According to r2SCAN+rVV10, Cs2BaI2Cl2 (space group #139) has an electron mass (in the ab plane) of 0.37 m_e and an electron mass (along c) of 0.40 m_e.

At the DFT-r2SCAN level, Ba5In5O12 (space group #2) shows an electrons per atom (filled shells, O 2p) of 5.1 and a band centre from the Fermi level (filled shells, O 2p) of -3.75 eV.

At the r2SCAN+U level, Na2CoPt2O6 (space group #12) shows a mean spins with what they induce (Co) of 3 μB.

At the DFT-r2SCAN level, La2Au4GeBi (space group #164) shows an electrons per atom (filled shells, Ge 4s) of 1.7, a band centre from the Fermi level (filled shells, Ge 4s) of -7.93 eV, an electrons per atom (filled shells, Ge 4p) of 3.0, a band centre from the Fermi level (filled shells, Ge 4p) of -2.45 eV, an electrons per atom (filled shells, Bi 6s) of 1.8 and a band centre from the Fermi level (filled shells, Bi 6s) of -10.96 eV.

At the DFT-r2SCAN level, ZrV6Ge6 (space group #191) shows a states at the Fermi level per eV per atom of its element (Zr 4d) of 0.20, a states at the Fermi level per eV per atom of its element (V 3d) of 0.73, a states at the Fermi level per eV per atom of its element (Ge 4s) of 0.006 and a states at the Fermi level per eV per atom of its element (Ge 4p) of 0.078.

At the DFT-r2SCAN level, ScCoBN (space group P4/nmm) shows an energy of formation of -1.16 eV per atom.

According to r2SCAN+rVV10, CsSnSb (space group #186) has an electron mass (in the ab plane) of 0.13 m_e and an electron mass (along c) of 0.18 m_e.

According to r2SCAN+U, K2CuHgF6 (space group I4/m) has a volume of 15.3 Å³ per atom.